1. Li6SbAs (R-3m), neutral Sb vacancy, 32-atom cell, from the pure elements: GGA-PBEsol E_f 3.55 eV
2. Ta3TiC4 (#123): GGA-PBEsol a-axis lattice constant 3.121 Å, unit-cell edge length c 8.818 Å